Computed values

CuInZrTeSe2 (Cmcm)
functional: r2SCAN+rVV10
theoretical band gap E_g: 0.00 eV

Ba3Ir2O9 (R-3c, #167)
functional: DFT-HSE06
theoretical band gap E_g: 2.35 eV